Si2 V1 [P6222], bound B–vacancy pair, with the vacancy on the Si site,; DFT-r2SCAN (remark: not checked against measurements); base-10 logarithm of the number of vacancies per host atom needed to bind half of the boron atoms at 100 °C: -32.1; base-10 logarithm of the number of vacancies per host atom needed to bind half of the boron atoms at 400 °C: -18.4; base-10 logarithm of the number of vacancies per host atom needed to bind half of the boron atoms at 800 °C: -12.1